Formula & Space group & Case & Method & Remark & Principal ¹¹⁹Sn hyperfine value (smallest in size) [MHz] & Principal ¹¹⁹Sn hyperfine value (middle in size) [MHz] & Principal ¹¹⁹Sn hyperfine value (largest in size) [MHz] \\
\hline
rutile SnO2 & P42/mnm & N_O-Zn_Sn pair, charge -2, spin 1/2, about C2v symmetry, nucleus: Sn with 6 O at 2.02 to 2.07 Å, 4.72 Å from the atom with the most spin & HSE06 & the isotropic part lacks core polarization & 40.6 & 40.8 & 43.2 \\